According to DFT-r2SCAN, the (100) facet of ZnBeGe2N4 in I-4 has a specific surface energy of 2.51 J/m2.
At the DFT-PBEsol level, AuZn15Sn16Sb32 (gold zinc tin antimonide) in P-4 shows an atomic volume of 31.1 Å³/atom.
According to DFT-r2SCAN, DyPdCu4 in F-43m has a bulk modulus B of 135 GPa.
At the DFT-r2SCAN level, Cu7Ge (copper germanide) in Pmmn shows a ΔHf of 0.01 eV atom⁻¹.